Calculated properties

rhombohedral CaMn4O8 in R-3m, No. 166 | r2SCAN+U | average net Bader charge per Ca atom 1.65 e | average net Bader charge per Mn atom 1.86 e | average net Bader charge per O atom -1.14 e
MgAu3Ge in P-1 | r2SCAN meta-GGA | average net Bader charge per Mg atom 1.64 e | average net Bader charge per Au atom -0.66 e | average net Bader charge per Ge atom 0.32 e
orthorhombic NiRhSi in Pnma, No. 62 | r2SCAN meta-GGA | average net Bader charge per Ni atom -0.28 e | average net Bader charge per Rh atom -0.45 e | average net Bader charge per Si atom 0.73 e
triclinic strontium iodate in P-1, No. 2 | r2SCAN meta-GGA | average net Bader charge per Sr atom 1.71 e | average net Bader charge per I atom 2.67 e | average net Bader charge per O atom -1.18 e
orthorhombic Rb2CdH4 in Pnma, No. 62 | r2SCAN meta-GGA | average net Bader charge per Rb atom 0.81 e | average net Bader charge per Cd atom 0.49 e | average net Bader charge per H atom -0.53 e
cubic La3GaN in Pm-3m, No. 221 | r2SCAN+rVV10 | average net Bader charge per La atom 1.25 e | average net Bader charge per Ga atom -1.89 e | average net Bader charge per N atom -1.86 e
tetragonal SrPdPtIn2 in P4/nmm, No. 129 | r2SCAN meta-GGA | average net Bader charge per Sr atom 1.45 e | average net Bader charge per Pd atom -0.82 e | average net Bader charge per Pt atom -1.45 e | average net Bader charge per In atom 0.41 e
orthorhombic PtCu2Al6 in Immm, No. 71 | r2SCAN meta-GGA | average net Bader charge per Pt atom -4.15 e | average net Bader charge per Cu atom -2.95 e | average net Bader charge per Al atom 1.67 e
tetragonal Nb5Ge2Sb in I4/mcm, No. 140 | r2SCAN meta-GGA | average net Bader charge per Nb atom 0.72 e | average net Bader charge per Ge atom -1.16 e | average net Bader charge per Sb atom -1.28 e
Pd4CuAl in C2/m | r2SCAN meta-GGA | average net Bader charge per Pd atom -0.56 e | average net Bader charge per Cu atom 0.22 e | average net Bader charge per Al atom 2.02 e
tetragonal RaB2C2 in I4/mcm, No. 140 | r2SCAN meta-GGA | average net Bader charge per Ra atom 1.42 e | average net Bader charge per B atom 1.80 e | average net Bader charge per C atom -2.51 e
tetragonal ScRuIn in I4mm, No. 107 | r2SCAN meta-GGA | average net Bader charge per Sc atom 1.48 e | average net Bader charge per Ru atom -1.30 e | average net Bader charge per In atom -0.17 e
cubic ScCo3B in Pm-3m, No. 221 | r2SCAN meta-GGA | average net Bader charge per Sc atom 1.59 e | average net Bader charge per Co atom -0.33 e | average net Bader charge per B atom -0.59 e
orthorhombic Cs2CuPdO4 in Amm2, No. 38 | r2SCAN+U | average net Bader charge per Cs atom 0.87 e | average net Bader charge per Cu atom 1.21 e | average net Bader charge per Pd atom 0.98 e | average net Bader charge per O atom -0.98 e
RhPaTiO6 in P42nm | r2SCAN meta-GGA | average net Bader charge per Rh atom 1.46 e | average net Bader charge per Pa atom 2.99 e | average net Bader charge per Ti atom 2.34 e | average net Bader charge per O atom -1.13 e
orthorhombic VW2Mo in Immm, No. 71 | r2SCAN meta-GGA | average net Bader charge per V atom 0.81 e | average net Bader charge per W atom -0.33 e | average net Bader charge per Mo atom -0.15 e
Ba10N5IBr4 in R-3m | r2SCAN+rVV10 | average net Bader charge per Ba atom 1.34 e | average net Bader charge per N atom -1.86 e | average net Bader charge per I atom -0.79 e | average net Bader charge per Br atom -0.82 e
monoclinic CsAgPaSe4 in P2_1/m, No. 11 | r2SCAN+rVV10 | average net Bader charge per Cs atom 0.79 e | average net Bader charge per Ag atom 0.20 e | average net Bader charge per Pa atom 2.13 e | average net Bader charge per Se atom -0.78 e
Sr2Rh3ZnGa4 in P-4m2 | r2SCAN meta-GGA | average net Bader charge per Sr atom 1.39 e | average net Bader charge per Rh atom -1.04 e | average net Bader charge per Zn atom -0.10 e | average net Bader charge per Ga atom 0.11 e
grattarolaite (Fe3O3(PO4)) in R3m, No. 160 | r2SCAN+U | average net Bader charge per Fe atom 1.95 e | average net Bader charge per P atom 3.90 e | average net Bader charge per O atom -1.39 e
monoclinic Ba2LaBiO6 in P2_1/c, No. 14 | r2SCAN meta-GGA | average net Bader charge per Ba atom 1.59 e | average net Bader charge per La atom 2.11 e | average net Bader charge per Bi atom 2.57 e | average net Bader charge per O atom -1.31 e
orthorhombic potassium lanthanum tetrafluoride in Pnma, No. 62 | r2SCAN meta-GGA | average net Bader charge per K atom 0.89 e | average net Bader charge per La atom 2.37 e | average net Bader charge per F atom -0.82 e
tetragonal Ag12GaSn3 in P4/mmm, No. 123 | r2SCAN meta-GGA | average net Bader charge per Ag atom -0.09 e | average net Bader charge per Ga atom 0.25 e | average net Bader charge per Sn atom 0.26 e
LaAg2GeSi in I4mm | r2SCAN meta-GGA | average net Bader charge per La atom 1.56 e | average net Bader charge per Ag atom -0.31 e | average net Bader charge per Ge atom -0.66 e | average net Bader charge per Si atom -0.29 e
monoclinic Na2AgPaS4 in P2/m, No. 10 | r2SCAN meta-GGA | average net Bader charge per Na atom 0.86 e | average net Bader charge per Ag atom 0.50 e | average net Bader charge per Pa atom 2.34 e | average net Bader charge per S atom -1.14 e
orthorhombic ThP2 in Pnma, No. 62 | r2SCAN meta-GGA | average net Bader charge per Th atom 2.03 e | average net Bader charge per P atom -1.02 e
rhombohedral Li3BiS3 in R-3, No. 148 | r2SCAN meta-GGA | average net Bader charge per Li atom 0.89 e | average net Bader charge per Bi atom 1.39 e | average net Bader charge per S atom -1.35 e
bikitaite (LiAlSi2O6·H2O) in P1, No. 1 | r2SCAN meta-GGA | average net Bader charge per Li atom 0.90 e | average net Bader charge per Al atom 2.58 e | average net Bader charge per H atom 0.62 e | average net Bader charge per Si atom 3.35 e | average net Bader charge per O atom -1.63 e
Ca3PdAg2 in Cmmm | r2SCAN meta-GGA | average net Bader charge per Ca atom 1.34 e | average net Bader charge per Pd atom -1.57 e | average net Bader charge per Ag atom -1.22 e
cubic Rb4LiCd3F12 in Im-3m, No. 229 | r2SCAN meta-GGA | average net Bader charge per Rb atom 0.91 e | average net Bader charge per Li atom 0.93 e | average net Bader charge per Cd atom 1.54 e | average net Bader charge per F atom -0.77 e
monoclinic Ga2AtBr in C2/m, No. 12 | r2SCAN+rVV10 | average net Bader charge per Ga atom 0.46 e | average net Bader charge per At atom -0.35 e | average net Bader charge per Br atom -0.56 e
monoclinic Ta2Nb4C3S3 in C2/c, No. 15 | r2SCAN meta-GGA | average net Bader charge per Ta atom 1.77 e | average net Bader charge per Nb atom 1.51 e | average net Bader charge per C atom -1.93 e | average net Bader charge per S atom -1.27 e